Computed values

[vdW-DF2] intermetallic MgFePd6 (space group Cmcm, orthorhombic) (remark: doubtful: it includes the strain energy of another functional's geometry): E − E(I4mm ordering) = 0.830 meV atom⁻¹
[r²SCAN+SOC] Cu2CdSiS4 (space group Aem2) (remark: doubtful: it includes the strain energy of another functional's geometry): E − E(I-42m ordering) = 136.5 meV atom⁻¹
[HSE12s] yttrium niobium selenide YNbSe4 (space group I4_1/a, tetragonal), at 4 GPa: calculated minimum direct energy gap = 1.018 eV
[PBEsol+DMFT] Ni (space group Fm-3m), +1.5% uniaxial strain along [111], other dimensions held: long-time d-shell moment in the paramagnet (maximum over sites) = 0.328 μ_B, largest instantaneous d-shell moment m_inst = 1.041 μ_B, mass enhancement factor = 2.325
[r²SCAN+rVV10] magnesium sesquicarbide (space group Pnnm, orthorhombic), at 6 GPa: onset energy of strong light absorption (abs. coeff. 10/μm) = 3.323 eV, reflectance R at λ = 589 nm = 20.78 %, index of refraction n for 589 nm light = 2.675, optical constant k at λ = 589 nm = 0.000, index of refraction n for 193 nm light = 1.183, optical constant k at λ = 193 nm = 0.952
[CHGNet 0.3.0 (machine-learned potential)] intermetallic CoNi5Cu4 (space group P4/mmm, tetragonal), -2.4% uniaxial strain along [100]: cell volume per atom = 11.1 Å³ per atom
[r2SCAN] intermetallic TiPdPb (space group F-43m, cubic): K0 = 119 GPa
[r2SCAN] calcium iron silicide CaFeSi2 (space group Cmcm, orthorhombic), at 10 GPa: density of electronic states g(E) within roughly 0.2 eV on either side of the Fermi level = 0.555 states/eV per atom, maximum site-projected spin moment = 1.525 μ_B
[SCAN+rVV10] cobalt aluminum chloride CoAlCl6 (space group C2, monoclinic): calculated bandgap energy = 2.16 eV
[rev-vdW-DF2] Bi1 Ga1 Ge1 Se1 (space group P3m1, trigonal), on the lattice of GeGaSbSe: modulus of rigidity (Hill average) = 17.23 GPa, Young's modulus (Voigt–Reuss–Hill average) = 44.93 GPa, C11 = 80.02 GPa, C12 = 28.96 GPa, C13 = 27.55 GPa, C33 = 38.72 GPa
[HSE06] Cd3 Mg4 Mn1 S4 Te4 (space group Cm, monoclinic): calculated bandgap energy = 2.24 eV
[OFR2] titanium niobium aluminum carbide TiNb2AlC3 (space group R3m, rhombohedral): density of electronic states g(E) within roughly 0.2 eV on either side of the Fermi level = 0.629 states/eV per atom
[HSE06] NiAgPt (space group Imma), at 4.5 GPa: calculated bandgap energy = 0.00 eV
[SevenNet-l3i5 (machine-learned potential)] CaCu (space group P63/mmc): C44 = 7.12 GPa, Poisson's ratio from the Hill-averaged bulk and shear moduli = 0.307, longitudinal wave speed cL in a polycrystal = 3.174 km/s, isotropic aggregate VS = 1.676 km/s, Debye temperature from elastic constants = 185.3 K
[r²SCAN+SOC] lutetium aluminum silicide Lu2AlSi2 (space group Immm, orthorhombic) (remark: doubtful: it includes the strain energy of another functional's geometry): formation energy from the elements = -0.74 eV/atom
[r²SCAN+D3(BJ)] C2H9N11O8 (space group C2/c, monoclinic), at 1 GPa (remark: doubtful: two programs disagree under rVV10): electron effective mass = 5.42 m_0